DFT results

According to BEEF-vdW on rescaled rev-vdW-DF2 geometries, Si-terminated TaSi₂(101̄2) with one Si atom in the surface plane replaced by P (remark: the same calculation in rev-vdW-DF2 missed its lab check on pure metals) has a substitution energy (P taken from gaseous PH3 minus 3/2 H2, Si returned to solid Si) of -0.98 eV and a segregation energy (from the like site 4.2 Å deep, negative if this site is favored) of -0.77 eV.

At the r²SCAN+rVV10 on rescaled rev-vdW-DF2 geometries level, Ru in place of one W atom 3.1 Å below the W(100) surface (remark: the same calculation in rev-vdW-DF2 missed its lab check on pure metals) shows a substitution energy (Ru taken from solid Ru, W returned to solid W) of 0.81 eV and a segregation energy (from the like site 4.6 Å deep, negative if this site is favored) of 0.19 eV.

According to RPBE on rescaled rev-vdW-DF2 geometries, silver incorporated substitutionally at one site in the highest atomic plane of the stepped ruthenium (101̄5) surface (remark: the same calculation in rev-vdW-DF2 missed its lab check on pure metals) has a substitution energy (Ag taken from solid Ag, Ru returned to solid Ru) of -0.29 eV and a segregation energy (from the like site 3.9 Å deep, negative if this site is favored) of -2.04 eV.

According to BEEF-vdW on rescaled rev-vdW-DF2 geometries, Si in place of one Al atom 2.1 Å below the Al/Co-terminated CoAl(110) surface (remark: the same calculation in rev-vdW-DF2 missed its lab check on pure metals) has a substitution energy (Si taken from solid Si, Al returned to solid Al) of -0.24 eV and a segregation energy (from the like site 4.1 Å deep, negative if this site is favored) of -0.22 eV.

At the BEEF-vdW on rescaled rev-vdW-DF2 geometries level, the Si-terminated NiSi₂(111) slab with Ag substituted at one Si site 1.4 Å below the surface (remark: the same calculation in rev-vdW-DF2 missed its lab check on pure metals) shows a substitution energy (Ag taken from solid Ag, Si returned to solid Si) of 1.23 eV and a segregation energy (from the like site 4.6 Å deep, negative if this site is favored) of 0.53 eV.

According to BEEF-vdW on rescaled rev-vdW-DF2 geometries, substitutional Ti at the Si site 0.3 Å below the Ni/Si-terminated NiSi(111) surface (unit cell with b < a < c, Ti leaves the site during geometry optimization) (remark: the same calculation in rev-vdW-DF2 missed its lab check on pure metals) has a substitution energy (Ti taken from solid Ti, Si returned to solid Si) of -0.03 eV and a segregation energy (from the like site 4.9 Å deep, negative if this site is favored) of -0.50 eV.

At the RPBE on rescaled rev-vdW-DF2 geometries level, silver replacing one host atom in the outermost plane of the rhodium (100) surface (remark: the same calculation in rev-vdW-DF2 missed its lab check on pure metals) shows a substitution energy (Ag taken from solid Ag, Rh returned to solid Rh) of -0.16 eV and a segregation energy (from the like site 3.7 Å deep, negative if this site is favored) of -1.25 eV.

At the rev-vdW-DF2 level, the Si-terminated ZrSi₂(021) slab with Br substituted at one Si site 5.3 Å below the surface (axes c < a < b) (remark: this method missed its lab check on pure metals) shows a substitution energy (Br taken from gaseous HBr minus ½ H2, Si returned to solid Si) of 1.62 eV.

At the RPBE on r²SCAN geometries level, substitutional Ru on the W site in amorphous WN (averaged over the different sites) (remark: not checked against measurements; a learned potential made the glass) shows a substitution energy (against bulk Ru and bulk W) of 0.89 eV.

At the RPBE on rescaled rev-vdW-DF2 geometries level, a single Zn dopant replacing a host atom 4.4 Å under the Ir(111) surface (remark: the same calculation in rev-vdW-DF2 missed its lab check on pure metals) shows a substitution energy (Zn taken from solid Zn, Ir returned to solid Ir) of 0.15 eV.

According to r²SCAN+rVV10 on rescaled rev-vdW-DF2 geometries, Si-terminated CoSi₂(111) with one Si atom in the surface plane replaced by Ge (remark: the same calculation in rev-vdW-DF2 missed its lab check on pure metals; the thin clean slab is slightly more stable with its upper planes slid) has a substitution energy (Ge taken from solid Ge, Si returned to solid Si) of 0.05 eV and a segregation energy (from the like site 6.1 Å deep, negative if this site is favored) of -0.68 eV.

According to r²SCAN, Mg on Ta's site in amorphous Ta2N (mean over sites) (remark: not checked against measurements; a learned potential made the glass) has a substitution energy (against bulk Mg and bulk Ta) of 0.77 eV.

At the BEEF-vdW on rescaled rev-vdW-DF2 geometries level, one copper atom incorporated substitutionally on the tantalum sublattice 3.7 Å beneath the epsilon-TaN(101̄1) surface terminated by nitrogen (remark: the same calculation in rev-vdW-DF2 missed its lab check on pure metals) shows a substitution energy (Cu taken from solid Cu, Ta returned to solid Ta) of 4.17 eV.

At the r²SCAN+rVV10 on rescaled rev-vdW-DF2 geometries level, Br substituting for one Ru atom at a depth of 1.3 Å in Al-terminated RuAl(100) (remark: the same calculation in rev-vdW-DF2 missed its lab check on pure metals; metastable, as the impurity lies over 1 eV lower away from the site) shows a substitution energy (Br taken from gaseous HBr minus ½ H2, Ru returned to solid Ru) of 4.68 eV and a segregation energy (from the like site 4.3 Å deep, negative if this site is favored) of 0.78 eV.

According to rev-vdW-DF2, W substituting for one Si atom at a depth of 5.4 Å in Sc-terminated ScSi(010) (axes c < a < b) (remark: this method missed its lab check on pure metals; run without spin, though it may be magnetic) has a substitution energy (W taken from solid W, Si returned to solid Si) of 3.72 eV.

At the BEEF-vdW on rescaled rev-vdW-DF2 geometries level, substitutional Ge (Ru site, 2.2 Å deep) in Ru/Si-terminated RuSi(110) (CsCl prototype) (remark: the same calculation in rev-vdW-DF2 missed its lab check on pure metals; metastable, as a structure with a displaced host atom lies lower) shows a substitution energy (Ge taken from solid Ge, Ru returned to solid Ru) of 3.27 eV and a segregation energy (from the like site 4.2 Å deep, negative if this site is favored) of -0.88 eV.

At the BEEF-vdW on rescaled rev-vdW-DF2 geometries level, the Si-terminated C54-TiSi₂(111) surface with one Si atom at 4.4 Å depth replaced by Pt (axis convention a < b < c) (remark: the same calculation in rev-vdW-DF2 missed its lab check on pure metals; the clean surface is partly reconstructed) shows a substitution energy (Pt taken from solid Pt, Si returned to solid Si) of 0.42 eV.

At the RPBE on rescaled rev-vdW-DF2 geometries level, substitutional Ag on one Al site 4.7 Å below the Al-terminated θ-CuAl₂(001) surface (remark: the same calculation in rev-vdW-DF2 missed its lab check on pure metals) shows a substitution energy (Ag taken from solid Ag, Al returned to solid Al) of 0.41 eV.

At the RPBE on rescaled rev-vdW-DF2 geometries level, a single Ti dopant replacing a host atom 1.9 Å under the Pd(100) surface (remark: the same calculation in rev-vdW-DF2 missed its lab check on pure metals) shows a substitution energy (Ti taken from solid Ti, Pd returned to solid Pd) of -3.39 eV and a segregation energy (from the like site 3.9 Å deep, negative if this site is favored) of -0.17 eV.

At the BEEF-vdW on rescaled rev-vdW-DF2 geometries level, substitutional Sb at the Al site 2.2 Å below the Al/Ir-terminated IrAl(110) surface (remark: the same calculation in rev-vdW-DF2 missed its lab check on pure metals) shows a substitution energy (Sb taken from gaseous SbH3 minus 3/2 H2, Al returned to solid Al) of 1.66 eV and a segregation energy (from the like site 4.4 Å deep, negative if this site is favored) of -0.73 eV.

According to rev-vdW-DF2, a single Sb dopant replacing a host atom 2.1 Å under the Cu(111) surface (remark: this method missed its lab check on pure metals) has a substitution energy (Sb taken from gaseous SbH3 minus 3/2 H2, Cu returned to solid Cu) of -0.72 eV and a segregation energy (from the like site 4.1 Å deep, negative if this site is favored) of 0.01 eV.

According to rev-vdW-DF2, the Si-terminated PtSi(011) slab with Ga substituted at one Si site 3.1 Å below the surface (cell edges b₀ < a₀ < c₀) (remark: this method missed its lab check on pure metals) has a substitution energy (Ga taken from gaseous GaH3 minus 3/2 H2, Si returned to solid Si) of -1.65 eV and a segregation energy (from the like site 5.1 Å deep, negative if this site is favored) of 0.06 eV.

According to BEEF-vdW on rescaled rev-vdW-DF2 geometries, a single I dopant replacing a host atom 4.6 Å under the Ta(110) surface (remark: the same calculation in rev-vdW-DF2 missed its lab check on pure metals) has a substitution energy (I taken from gaseous HI minus ½ H2, Ta returned to solid Ta) of 2.08 eV.

At the RPBE on rescaled rev-vdW-DF2 geometries level, substitutional N at the Al site 4.9 Å below the Al/Sc-terminated Al₃Sc(111) surface (N moves off-site on relaxation) (remark: the same calculation in rev-vdW-DF2 missed its lab check on pure metals) shows a substitution energy (N taken from gaseous NH3 minus 3/2 H2, Al returned to solid Al) of 1.30 eV.